Simulation summary

Within r²SCAN, AlGaAsP (space group Pmm2, no. 25) (2/2 superlattice) (remark: doubtful) is found to have a me* of 0.38 m_0. Within GGA-PBEsol, thorium nitride bromide (space group P4/nmm, no. 129) (remark: doubtful: it relaxed to a cell whose proportions differ from the given one's by over 8%) is found to have a me* of 0.64 m_0. Within PBE+D3, CaMgCd2Cl8 (space group P2/m, no. 10) (1/1 superlattice) is found to have a me* of 0.44 m_0. Within GGA-PBE, Al2InGaP2As2 (space group R3m, no. 160) (2/2 superlattice) is found to have a me* of 0.10 m_0. LiCuTa2O6 (space group R-3, no. 148) (2/2 superlattice) was studied in GGA-PBE, where its me* equals 0.63 m_0. Within GGA-PBEsol, NaAgO (space group P-42m, no. 111) (2/2 superlattice) is found to have a me* of 0.42 m_0. BaSrTi2O6 (space group P4/mmm) (1 + 1 superlattice) was studied in GLLB-SC, where its me* equals 0.75 m_0. HgZnS2 (space group R3m, no. 160) was studied in GGA-PBE, where its me* equals 0.06 m_0.